Simulation summary

Task: estimate the PET-OMat-S (machine-learned potential) result for AgCo2Al3 (#10).
Answer: bulk modulus B0 132 GPa

Task: estimate the MACE-MPA-0 (machine-learned potential) result for Ba2SrZr3O9 (#25).
Answer: bulk modulus B0 145 GPa

Q: What does MACE-MPA-0 (machine-learned potential) give for Mo12Pt2AgAl (P2/m)?
A: The bulk modulus B0 is 268 GPa.

Task: estimate the PET-OMat-S (machine-learned potential) result for TaVB2 (#166).
Answer: bulk modulus B0 238 GPa

Q: What does SevenNet-0 (machine-learned potential) give for CsCdI3 (#221)?
A: The bulk modulus B0 is 20 GPa.

Q: What does DFT (PBEsol) give for BaAlPb (#187)?
A: The bulk modulus B0 is 35 GPa.

Q: What does MACE-MPA-0 (machine-learned potential) give for NaCl-type ScS?
A: The bulk modulus B0 is 105 GPa.

Task: estimate the DFT (PBE) result for LiZrNbAu (#25).
Answer: bulk modulus B0 107 GPa

Task: estimate the DFT-LDA result for TaWS4 (P-6m2).
Answer: bulk modulus B0 70 GPa

Task: estimate the PET-OMat-S (machine-learned potential) result for FeCo2NiB4 (#6).
Answer: bulk modulus B0 282 GPa

Q: What does DFT (PBEsol) give for NiAg (#166)?
A: The bulk modulus B0 is 162 GPa.

Task: estimate the DFT (PBE) result for GaAlO3 (#221).
Answer: bulk modulus B0 164 GPa